{"formula": "Cs2NiRhS4", "sg": "No. 10", "case": "1/1 SL", "xc": "DFT-r2SCAN", "mean Rh–neighbor distance (6 nearest neighbors) [Å]": 2.415, "mean Ni–neighbor distance (6 nearest neighbors) [Å]": 2.430}
{"formula": "K2AlRhSeS3", "sg": "No. 8", "case": "1/1 SL", "xc": "DFT-HSE06", "mean Rh–neighbor distance (6 nearest neighbors) [Å]": 2.441, "mean Al–neighbor distance (6 nearest neighbors) [Å]": 2.473}
{"formula": "Na2RhSbSe4", "sg": "No. 10", "case": "1/1 SL", "xc": "DFT-r2SCAN", "mean Rh–neighbor distance (6 nearest neighbors) [Å]": 2.578, "mean Sb–neighbor distance (6 nearest neighbors) [Å]": 2.833}